Calculated properties

Within LAK on r2SCAN geometries, an O atom (bonded to 2 Ga and 1 Zn; 3.67 Å from the defect) at interstitial H (charge +1; as a hydroxyl; nearest metals Ga at 2.5 Å, Ga at 2.5 Å, In at 2.6 Å, Ga at 2.9 Å and Ga at 3.3 Å) in amorphous In-Ga-Zn oxide (In:Ga:Zn = 1:2:1) (remark: such values missed their lab check; a learned potential made the glass) is found to have a quadrupole coupling C_Q of ¹⁷O of 4.54 MHz.
Within BEEF-vdW on rev-vdW-DF2 geometries, an ordered monolayer of the carboxylic acid C19H38O2 (R-COOH → RCOO* + ½ H2, R = octadecyl) on W(110) (clean surface) (3.54 molecules per nm², 1 per cell) (remark: not checked against measurements) is found to have a work function of the uncoated surface of 5.06 eV.
an isolated neutral W–Pb atom pair (lowest electronic state found, spin-unrestricted) was studied in scalar-relativistic PBE0 (remark: unlike r2SCAN's), where its net number of unpaired spins (1.2 Å apart) equals 0.00.
the Cl adatom on H-terminated Ge(111), each top Ge atom bearing one H (coverage 0.80 per nm²) was studied in r2SCAN+rVV10 (remark: at best metastable, as a reacted form is lower in r2SCAN+rVV10; a bond of the surface opens), where its deformation energy of the surface equals 2.00 eV, its interaction energy of the deformed adsorbate and surface equals -3.43 eV, its nonlocal dispersion term of the adsorption energy equals -0.12 eV, its zero-point energy change on adsorption equals 0.03 eV and its highest harmonic wavenumber of the adsorbate equals 357 cm-1.